formula & space group & system & method & remark & result \\
\hline
Sc2IrO6 & P42/mnm & - & DFT-HSE06 & doubtful: it includes the strain energy of another functional's geometry & ΔH$_f$ -2.2 eV atom⁻¹ \\
EuZnAl3 & F222 & - & DFT-PBEsol & - & polycrystalline longitudinal sound velocity 4.962 km s⁻¹; aggregate shear-wave velocity V$_S$ 2.955 km s⁻¹; Θ$_D$ (elastic) 360.5 K \\
tetragonal CuAg$_2$PS$_4$ & I$\bar{4}$ & $\mathrm{As_{P}}$ defect, 1/4 substitution & DFT-HSE06 & - & calculated largest energy gap near the Fermi level 1.929 eV; calculated E$_{gap}$ (HOMO-LUMO) 1.929 eV \\
tetragonal AlZn$_4$Au$_5$ & P4/mmm & (110)-oriented surface, 8.9-Å-thick slab & WC & - & work function Φ 4.5 eV \\
tetragonal ZnSr$_2$O$_2$I$_2$ & I4/mmm & sheet, 3 monolayers & rVV10 & - & cleavage energy 0.3 J/m2 \\
monoclinic Zn$_5$CdSe$_6$ & Cm & $\mathrm{Te_{Se}}$ defect (site 1 of 6), 1/18 substitution & DFT-r2SCAN & - & length of lattice vector a 15.13 Å; lattice parameter b 4.063 Å; lattice constant c 9.736 Å; avg. dopant–NN distance (4 neighbors) 2.621 Å; lattice volume change on a per-atom basis 1.312 % \\
chalcopyrite InCuTe$_2$ & - & $\mathrm{Sb_{Cu}}$ defect, 1/8 substitution & DFT-PBEsol & - & calculated E$_{gap}$ (HOMO-LUMO) 0.000 eV \\
cubic Sn & Pa$\bar{3}$ & - & DFT-PBEsol & - & density of electronic states g(E) within roughly 0.2 eV on either side of the Fermi level 0.445 states/eV per atom \\
rhombohedral CoRu$_3$Sc$_2$ & R$\bar{3}$m & neutral $\mathrm{V_{Co}}$ defect, supercell size: 24 atoms, reference: pure elements & DFT-HSE06 & doubtful: it includes the strain energy of another functional's geometry & formation energy E$_f$ 2.0 eV \\
orthorhombic ZnNi$_5$Pt$_6$ & Immm & - & DFT-r2SCAN & doubtful & ΔH$_f$ -0.2 eV atom⁻¹ \\
tetragonal Al$_3$Fe$_4$Si & P4/mmm & - & MS0 & - & total magnetic moment per atom 0.2 Bohr magnetons per atom \\
trigonal Ca$_2$TeCl$_2$ & P$\bar{3}$m1 & $\mathrm{Se_{Te}}$ defect, 1/6 substitution & DFT-HSE06 & doubtful: the cells may differ in a second way, such as a distortion that only some of them made, so their differences needn't come from the stated change & calculated largest energy gap near the Fermi level 3.369 eV; calculated E$_{gap}$ (HOMO-LUMO) 3.369 eV \\